Computed values

Fe_3/α-cristobalite SiO2(101), F coverage 4.9 per nm²
functional: r²SCAN+rVV10
remark: this method missed its lab check; reactions weren't searched for, so a lower one may exist
energy of the surface-bond-breaking configuration relative to the lowest-energy intact configuration: -0.86 eV

Pd_n cluster (n = 4) adsorbed on a 1T-phase HfS2 monolayer
functional: r²SCAN+rVV10
remark: this method missed its lab check; reactions weren't searched for, so a lower one may exist
energy of the surface-bond-breaking configuration relative to the lowest-energy intact configuration: 0.07 eV

a 5-atom Re cluster on hydroxylated α-Al2O3(0001), with 15.3 bridging OH per nm²
functional: r²SCAN+rVV10
remark: this method missed its lab check; reactions weren't searched for, so a lower one may exist
energy of the surface-bond-breaking configuration relative to the lowest-energy intact configuration: -1.59 eV

Nb_3/Si(100)-p(2×2), clean, asymmetric dimers
functional: r²SCAN+rVV10
remark: this method missed its lab check; reactions weren't searched for, so a lower one may exist
energy of the surface-bond-breaking configuration relative to the lowest-energy intact configuration: -0.12 eV

Re_3/β-Si3N4(10-10), NH2 density 4.5 nm⁻², NH density 4.5 nm⁻²
functional: r²SCAN+rVV10
remark: this method missed its lab check; reactions weren't searched for, so a lower one may exist
energy of the surface-bond-breaking configuration relative to the lowest-energy intact configuration: -1.38 eV

a 3-atom Nb cluster on bare Ge(100), with buckled dimers (p(2×2))
functional: r²SCAN+rVV10
remark: this method missed its lab check; reactions weren't searched for, so a lower one may exist
energy of the surface-bond-breaking configuration relative to the lowest-energy intact configuration: 0.03 eV